Computed values

Compound & Space group & Method & Maximum absolute local magnetic moment on Mn (atomic-sphere integration) [Bohr magnetons] \\
\hline
BaSr7Mn3Ti5O24 & Cm & HSE06 & 2.59 \\